Simulation summary

[DD-RSH-CAM with spin-orbit coupling] RbLaIn4I8 [P1]: calculated excess of the least direct gap over the band gap by DD-RSH-CAM = 0.08 eV
[r2SCAN] CaPt2Al2(105) surface [No. 139]: work function = 3.63 eV
[r²SCAN, with HSE06's ε∞] alpha-gadolinium pyrosilicate: highest vibration at Γ, with the longitudinal shift = 1080 cm⁻¹
[r2SCAN] Cr3Tc2C4(20-29) surface [No. 194], no spin: work function = 4.50 eV
[r²SCAN+rVV10] CsNdCuTe3(100) surface [No. 11]: surface energy = 0.38 J/m²
[Boltzmann equation in PET-OMat, on a structure that the potential relaxed and DFT didn't] Ni2V2O7 [P21/c], temperature: 300: mean lattice thermal conductivity at 300 K by the Boltzmann equation in a learned potential = 5.83 W/(m K), lattice thermal conductivity in its best direction at 300 K by the Boltzmann equation in a learned potential = 6.34 W/(m K), lattice thermal conductivity in its worst direction at 300 K by the Boltzmann equation in a learned potential = 5.14 W/(m K), ratio of the best direction's lattice thermal conductivity to the worst's at 300 K by the Boltzmann equation in a learned potential = 1.23, mean lattice thermal conductivity with one isotope of each element at 300 K by the Boltzmann equation in a learned potential = 5.86 W/(m K), mean width of the phonons, as a share of their frequency, at 300 K by the Boltzmann equation in a learned potential = 1.83 %
[r2SCAN] Ta2Ru4CuGe [No. 123]: bulk modulus = 263 GPa
[r²SCAN+rVV10] Cs2Rb2Te3S3(010) surface [No. 1]: surface energy = 0.28 J/m²